| Crystal | Space group | System | Theory | Remark | Result |
|---|---|---|---|---|---|
| polar orthorhombic (Pca21) HfO<sub>2</sub> with Sn on 3.12% of the cation sites | - | stress-free, one quasi-random Hf31SnO64 cell, uniform polarization reversal with the polar and spacer layers swapping roles | PBEsol | the same calculation in r2SCAN+rVV10 missed its lab check; real films switch at far lower fields | forward intrinsic coercive field (maximum-slope estimate from the switching path) 15.2 MV/cm; intrinsic coercive field from the maximum slope of the switching path, backward 15.3 MV/cm |
| α-cristobalite SiO2(101) with 4.9 F per nm² | - | recoil ejection of O from the surface, kick along the outward normal to the O atom, which has 2 O-Si bonds to the surface and lies 1.42 Å below the highest atom, 1.63 nm² cell at 0 K, one trajectory after a recoil of 11.92 eV | r2SCAN molecular dynamics | - | potential energy change ΔV at 4.61 fs along the trajectory 1.92 eV; potential energy change ΔV at 10.01 fs along the trajectory 5.60 eV; potential energy change ΔV at 17.61 fs along the trajectory 8.39 eV; potential energy change ΔV at 26.79 fs along the trajectory 9.32 eV; potential energy change ΔV at 41.49 fs along the trajectory 10.19 eV; potential energy change ΔV at 62.49 fs along the trajectory 10.59 eV |
| coherently strained Ir on Rh(100) | - | 3 monolayers | r2SCAN+rVV10 | - | Φ 5.71 eV; nearest-neighbor distance from the first layer to substrate Rh 2.70 Å; QTAIM (Bader) charge per atom of the first layer -0.06 e; abs(m<sub>s</sub>) per atom in the topmost layer, Hirshfeld partitioning 0.00 Bohr magnetons; surface d-band center vs. E<sub>F</sub>, top layer -2.19 eV |
| non-defect Zn-O bond near the interface of a-InGaZn<sub>4</sub>O<sub>7</sub> covered by a-Al<sub>2</sub>O<sub>3</sub> | - | 0.2 Å into the amorphous Al2O3 from interface 1, total charge 0, reaction: Zn-O + H2O → Zn-OH + H-O | HSE06 | one path at one site in one model; not checked against measurements | activation barrier in the forward direction 1.45 eV; activation energy of the reverse reaction 1.29 eV; ΔE = E<sub>final</sub> − E<sub>initial</sub> 0.16 eV |
| adsorbed SiH<sub>3</sub>F on the Mo–Si-terminated t-MoSi<sub>2</sub>(110) surface (t = tetragonal) | - | - | r2SCAN+rVV10//rev-vdW-DF2 | the same calculation in rev-vdW-DF2 missed its lab check | chemisorption or physisorption energy (negative if bound) -1.50 eV; E<sub>form</sub> (ref. HF(g), SiH<sub>4</sub>(g), H<sub>2</sub>(g)) -2.65 eV |
| an isolated pair of neutral Sr and Sb atoms | - | lowest electronic state found, relative to the separate atoms | scalar-relativistic CCSD(T) | not checked against measurements | two-body interaction energy at 1.5 Å separation 38.28 eV; two-body interaction energy at 1.6 Å separation 26.76 eV; two-body interaction energy at 1.8 Å separation 13.25 eV; two-body interaction energy at 2 Å separation 6.515 eV; two-body interaction energy at 2.2 Å separation 2.938 eV; two-body interaction energy at 2.4 Å separation 1.161 eV |
| the reaction Al(hfac)* → Al* + hfac* on Ir(111) | - | hfac: hexafluoroacetylacetonate | harmonic transition-state theory on optB88-vdW//rev-vdW-DF2 | the same calculation in rev-vdW-DF2 missed its lab check on barriers | 200 °C forward rate constant, log10(k/s⁻¹) -4.1; 300 °C forward rate constant, log10(k/s⁻¹) -1.2; 400 °C forward rate constant, log10(k/s⁻¹) 0.9; log₁₀(k_−1/s⁻¹), reverse step, per site with θ = 1 for each reacting adsorbate, T = 300 °C 11.0 |
| B<sub>2</sub>H<sub>6</sub> on a fluorinated monoclinic HfO<sub>2</sub>(001) slab with 7.6 F in bridging sites per nm² | - | coverage 0.95 per nm², intact | r2SCAN+rVV10 | one of several forms of this termination; the surface is metastable, as it has a lower form; at best metastable, as a reacted form is lower in r2SCAN+rVV10 | shortest interfacial H-Hf bond, adsorbate H to substrate Hf 2.25 Å; largest change in boron-hydrogen bond length on adsorption 0.020 Å |
| amorphous Ga-Zn oxide (Ga:Zn = 5:1) | - | O atom (neighbours Ga at 1.83 Å (which has 4 O), Ga at 1.87 Å (4 O), Zn at 2.01 Å (4 O); H at 2.13 Å; 2.13 Å from the defect) at interstitial H (charge 0; as H on metal; nearest metals Zn at 1.9 Å, Ga at 1.9 Å, Ga at 2.2 Å, Ga at 2.9 Å and Zn at 2.9 Å) | r2SCAN | a learned potential made the glass; this form is never the stable one in HSE06 | s-orbital spin population in the atom's PAW sphere 0.005 electrons; n<sub>p</sub>↑ − n<sub>p</sub>↓ within the atomic PAW sphere 0.099 electrons |
| amorphous In-Ga oxide (In:Ga = 1:5) | - | O atom (bonded to 3 Ga; 2.42 Å from the defect) at interstitial H (charge -1; as H on metal; nearest metals Ga at 1.7 Å, Ga at 1.8 Å, Ga at 2.3 Å, Ga at 2.8 Å and In at 3.3 Å) | LAK on r2SCAN geometries | such values missed their lab check; a learned potential made the glass; usually not the lowest form at this charge | C_Q(¹⁷O) 4.93 MHz |
| gaseous MoMeCl⁻ | - | sextet, anion of: chloro(methyl)molybdenum | r2SCAN-D4//ωB97X-D3(BJ) | - | electronic energy gap (quartet minus sextet) 0.77 eV |
| ruthenium (0001) bearing a complete H adlayer in the fcc positions | - | Zr atom (bonded to 4 N, and to 3 Ru of the surface) of intact adsorbed Zr(NMe2)4, coverage 0.99 per nm² | RPBE ΔSCF on r2SCAN+rVV10 geometries | not checked against measurements; partly dissociated, with a bond stretched by over 18%; a bond of the surface opens; less sure for a transition metal in a compound | core-level Zr 3d5/2 binding-energy shift (relative to Zr bonded to 4 N in gaseous Zr(NMe2)4, after adding the adsorbate-free surface's work function) 0.00 eV |
| amorphous multicomponent oxide with In, Ga and Zn cations in a mole ratio of 3:1:1 | - | Zn atom (bonded to 4 O at 1.88 to 2.10 Å), defect-free, quenched sample 3 | LAK on r2SCAN geometries | such values missed their lab check; a learned potential made the glass; the sign means little, as η is near 1 | ⁶⁷Zn quadrupolar coupling constant C_Q -24.8 MHz |
| elementary step SiH<sub>3</sub>Cl* → SiH<sub>2</sub>Cl* + H* on the Si-terminated (011) surface of MnP-type RhSi (axes b < a < c) | - | - | rev-vdW-DF2 | not checked against measurements | reaction energy with each species adsorbed separately -1.09 eV |
| aqueous conversion of [Sc(SO4)(H2O)5]⁺ (pentagonal bipyramidal, singlet, ligand bound by 2 sulfuryl O) to [Sc(SO4)(H2O)7]⁺ (square antiprismatic, singlet, ligand bound by 1 sulfuryl O) | - | balanced by liquid water; ligand, in any protonation state: sulfate | ωB97M-V/SMD//B3LYP-D4 with no outer waters | not checked against measurements | standard Gibbs free energy change at 25 °C 27.9 kJ mol⁻¹ |
| a free-standing (110) film of 3 cation layers cut from rutile (P42/mnm) SnO2 | - | bare | r2SCAN+rVV10 | not checked against measurements | σ<sub>surf</sub> along the 3.20 Å cell vector (tension-positive convention) 2.70 N/m; surface stress perpendicular to the 3.20 Å cell edge (tensile positive) -1.58 N/m; absolute off-diagonal component of the surface stress tensor, with one axis along the 3.20 Å cell edge 0.00 N/m |
| α-Al<sub>2</sub>O<sub>3</sub> (0001) (hydroxylated, bridging OH: 15.3 nm⁻²) | - | C atom (in C5HF6O2, which has no bond to the surface; bonded to 3 F and C; one of 2 alike) of reacted hexafluoroacetylacetone (enol) (split into C5HF6O2 (with no bond to the surface) and H (on O)), coverage 0.73 per nm² | r2SCAN ΔSCF on r2SCAN+rVV10 geometries | not checked against measurements; other products may be lower | C 1s photoelectron binding-energy shift ΔE<sub>b</sub> measured from the C of a free hexafluoroacetylacetone (Hhfac) molecule that is bonded to 3 F and C at heavy-atom distances of 1.32, 1.34, 1.35 and 1.54 Å -2.25 eV; initial-state part of the C 1s shift (relative to C bonded to 3 F and C in gaseous Hhfac, 1.32, 1.34, 1.35 and 1.54 Å from its heavy neighbours) -1.43 eV; final-state (screening) part of the C 1s shift (relative to C bonded to 3 F and C in gaseous Hhfac, 1.32, 1.34, 1.35 and 1.54 Å from its heavy neighbours) -0.82 eV |
| surface dissociation step Al(CH<sub>3</sub>)F<sub>2</sub>* + * → Al(CH<sub>3</sub>)F* + F* on Al/Co-terminated CoAl(110) | - | - | optB88-vdW//rev-vdW-DF2 | this method puts whole depositions too far uphill | reaction energy with each species adsorbed separately 0.59 eV |
| a shorted capacitor of tetragonal (P4mm) PbTiO3 (001) between Pt(001) electrodes | - | 17 cation planes thick, ending in PbO, at -1% biaxial strain, fcc Pt strained to fit the film, abrupt single-domain model | LDA on r2SCAN+rVV10 geometries | the same calculation in HSE06 missed its lab check | φ<sub>Bn</sub> at the interface where P points from the electrode into the film 1.12 eV; electron barrier Φ<sub>e</sub> at the interface with positive bound polarization charge 0.71 eV; hole injection barrier at the electrode from which the polarization points away 0.52 eV; depth of the valence-band maximum below the electrode Fermi level (P toward the interface) 0.93 eV |
| bare GaAs(111)A(2×2) slab | - | reaction CBr4(g) → CBr3* + Br* (dissociative adsorption; CBr3 goes to the As atom and Br to the Ga atom) at two bonded surface atoms (bare Ga and bare As), 1.66 nm² cell | r2SCAN+rVV10 | not checked against measurements | adsorption energy before reaction (negative if bound) -0.62 eV; product energy referenced to the separated reactants, at the energetically preferred site found -1.24 eV |
| P42/nmc-phase Hf<sub>0.5</sub>Zr<sub>0.5</sub>O<sub>2</sub> whose cation sites are 3.12% Sr and whose O sites are 1.56% vacant, the vacancies compensating the dopant | - | clamped to the polar phase's (111) plane at +1% biaxial strain, in its own lowest orientation, one quasi-random Zr16Hf15SrO63 cell | PBEsol | not checked against measurements; the tetragonal cell is distorted, and is tetragonal only on average | shortest cell edge in the pseudocubic setting 5.087 Å; middle pseudocubic lattice parameter 5.088 Å; longest pseudocubic lattice constant 5.190 Å |
| the aqueous cleavage of the Ti-O bond of Ti(OH)3-OTi(OH)3 (a cluster model of TiO2) by water | - | 3 further explicit waters, in pure water, hydrolysis | PBE0-D3(BJ)/SMD//B3LYP-D4 | this method missed its lab check; the metal has fewer neighbors than in many solids, so may react far more easily than its film; the metal may hold too few waters; ωB97M-V's barriers on metals are below measured ones; forms with a further bridge, which can be much lower, were left out | largest free energy barrier at 25 °C measured from the reactants or any preceding minimum 47.1 kJ mol⁻¹; base-10 logarithm of the per-bond Eyring rate (s⁻¹) in neat water at 25 °C 4.5 |
| silicon | - | Cr–Al defect pair (Cr<sub>i</sub>–Al<sub>Si</sub>), charge +1, spin 2, about Cs symmetry, nucleus: Cr with 1 Al at 2.48 Å and 9 Si at 2.53 to 2.83 Å, part of the defect and with the most spin | HSE06 | transition-metal guests' couplings missed their lab check; the orbital term is left out, and may be large | A<sub>iso</sub>(⁵³Cr) 17.6 MHz; anisotropic hyperfine constant b of ⁵³Cr (A∥ = a + 2b) -3.21 MHz |
| gas-phase reaction BiH2Me → BiH + CH4 | - | - | r2SCAN-D4//PBE0-D3(BJ) | not checked against measurements; spin-orbit coupling is treated only roughly | ΔH(298 K) of reaction -31.8 kJ mol⁻¹ |
| amorphous In-Zn oxide (In:Zn = 1:2) | - | O atom (neighbours Zn at 2.02 Å (which has 5 O), Zn at 2.13 Å (5 O), In at 2.17 Å (5 O), In at 2.19 Å (5 O); 2.45 Å from the defect) at an O vacancy (charge 0; the missing O was bonded to 2 In and 3 Zn; nearest metals Zn at 2.0 Å, In at 2.0 Å, Zn at 2.1 Å, In at 2.2 Å and Zn at 2.5 Å) | LAK ΔSCF on r2SCAN geometries | not checked against measurements; a learned potential made the glass; it may ionize in a larger cell | O 1s chemical shift in binding energy, referenced to the average of all O sites in the defect-free film -0.20 eV |
| N(CH<sub>3</sub>)<sub>3</sub> transfer from adsorbed Al(N(CH<sub>3</sub>)<sub>3</sub>) to the Rh(111) surface leaving a bare Al adatom | - | - | harmonic transition-state theory on optB88-vdW//rev-vdW-DF2 | the same calculation in rev-vdW-DF2 missed its lab check on barriers | 200 °C forward rate constant, log10(k/s⁻¹) 2.5; 300 °C forward rate constant, log10(k/s⁻¹) 4.4; 400 °C forward rate constant, log10(k/s⁻¹) 5.7; log₁₀(k_−1/s⁻¹), reverse step, per site with θ = 1 for each reacting adsorbate, T = 300 °C 7.1 |
| amorphous In-Ga-Zn oxide (In:Ga:Zn = 1:1:2) | - | O atom (bonded to 2 In, 1 Ga and 1 Zn; 3.78 Å from the defect) at interstitial H (charge -1; as H on metal; nearest metals Zn at 1.8 Å, In at 1.9 Å, Zn at 2.9 Å, Ga at 3.0 Å and Zn at 3.2 Å) | r2SCAN | such values missed their lab check; a learned potential made the glass; usually not the lowest form at this charge; the sign means little, as η is near 1 | C_Q(¹⁷O) -3.48 MHz; EFG asymmetry parameter η 0.98 |
| gas-phase reaction TiCl4(NH2Me) → TiCl4 + MeNH2 | - | - | a collision-limit estimate on ωB97M(2)//PBE0-D3(BJ) | not checked against measurements | log10 of the upper limit to the high-pressure-limit rate constant (s⁻¹) at 200 °C 9.1; log10 of the upper limit to the high-pressure-limit rate constant (s⁻¹) at 300 °C 10.6; log10 of the upper limit to the high-pressure-limit rate constant (s⁻¹) at 400 °C 11.7 |
| single Cu adatom at an Mn-substituted B-type step of Cu(111), with every second edge atom replaced by Mn | - | - | transition-state theory on RPBE with PBEsol's prefactor | the same calculation in r2SCAN+rVV10 missed its lab check on barriers; the added element's arrangement is assumed; the prefactor is assumed, and may be tenfold off; only a scale, as the barrier is under 3 kT | push-out rate per path for descending the step at 250 °C 2e+11 s⁻¹; push-out rate per path for descending the step at 400 °C 3.3e+11 s⁻¹ |
| NiAl | Pm-3m | Hf on Ni's site, rich limits set by the pure elements or spontaneous vacancies, ignoring other compounds | RPBE on r2SCAN geometries | not checked against measurements | solution energy of Hf under Ni-rich conditions, relative to bulk Hf 2.58 eV; solution energy of Hf under Al-rich conditions, relative to bulk Hf 1.54 eV |
| a-InZnO (In:Zn = 1:3) | - | O atom (neighbours Zn at 1.97 Å (which has 5 O), Zn at 1.98 Å (4 O), Zn at 2.02 Å (5 O), In at 2.21 Å (6 O)), defect-free, quenched sample 1, 1 eV broadening, energy scale calibrated to ZnO's measured peak | r2SCAN with a full core hole | not checked against measurements; a learned potential made the glass | O K-edge absorption intensity at the top of peak 1 of 5 (as a cross section) 0.96 Mb; absolute height of the 2nd of 5 peaks in the oxygen K-edge absorption spectrum 0.84 Mb; O K-edge XANES peak cross-section (peak 3 of 5) 0.83 Mb; O K-edge NEXAFS peak height (absolute cross section, 4th of 5 peaks) 0.65 Mb; O K-edge NEXAFS peak height (absolute cross section, 5th of 5 peaks) 0.40 Mb |
| amorphous InGaZnO<sub>4</sub> | - | Zn atom (neighbours O at 1.93, 1.95, 1.97 and 2.11 Å; nearest metal Ga at 2.87 Å; 2.52 Å from the defect) at interstitial H (charge +1; as a hydroxyl; nearest metals Zn at 2.5 Å, Zn at 2.5 Å, In at 2.6 Å, In at 2.8 Å and In at 3.1 Å) | r2SCAN | not checked against measurements; a learned potential made the glass; includes a lasting rearrangement of the glass; without the cell's charged background, about 0.2 eV higher per unit of positive charge; with the core hole its sign may differ | initial-state ΔBE(Zn 1s) vs. the Zn mean in the defect-free film 0.10 eV; initial-state ΔBE(Zn 1s) vs. the same atom without the defect -0.43 eV |